Task: estimate the r2SCAN+rVV10 result for orthorhombic Pb3STe2 in Cmcm, No. 63 (remark: doubtful: it includes the strain energy of another functional's geometry).
Answer: energy relative to the I4/mmm order -3.523 meV/atom